Simulation summary

1. gallium nitride, Cr_Ga defect, total magnetic moment 2 μB for q = +1 and 3 μB for q = 0: DD-r2SCAN ΔQ (+1/0) 1.30 amu^½ Å, largest atomic displacement between the +1 and 0 charge states 0.17 Å
2. InGaZnO4 in P2/m, vacancy of Ga next to a vacancy of O, with its cations ordered, on the O site with 2 Ga + 2 Zn neighbours at a mean 2.03 Å, net spin 1 μB at charge +2 and 2 μB at charge +1, in a metastable form at charge +1: HISS (remark: one charge is never the lowest (negative U)) ΔQ (+2/+1) 4.71 amu^½ Å, largest atomic displacement between the +2 and +1 charge states 0.37 Å
3. monoclinic hafnium oxide in P21/c, Cu_Hf defect, spin magnetic moments of 2 and 1 μB in charge states -1 and -2, respectively, metastable in charge state -1: DD-r2SCAN ΔQ (-1/-2) 3.53 amu^½ Å, largest atomic displacement between the -1 and -2 charge states 0.18 Å
4. 4H-silicon carbide, N_i defect, total magnetic moment 1 μB for q = +2 and 0 μB for q = +1: DD-r2SCAN ΔQ (+2/+1) 0.89 amu^½ Å, largest atomic displacement between the +2 and +1 charge states 0.08 Å